Computed values

Nb4IrPd3Si4 (Pm), Ta substituting for Nb (site 3 of 4), 1 in 8 | HSE06 | substitution energy E_sub 0.21 eV
Ni2Nb2GeSi (P4mm, tetragonal), Ti at the Nb position (next to 4 Ge, 4 Nb, 4 Ni and 1 Si), on 1 of 8 sublattice sites | vdW-DF-cx (remark: doubtful: it includes the strain energy of another functional's geometry) | substitution energy E_sub -0.34 eV
Ga3In2Sb5 (F222, orthorhombic), Se at the Sb position (next to 4 In and 2 Sb), on 1 of 15 sublattice sites | r2SCAN+rVV10 | substitution energy E_sub -0.76 eV
SrMgAuAg (R3m), La substituting for Sr, 1 in 13 | HSE06 | substitution energy E_sub -0.11 eV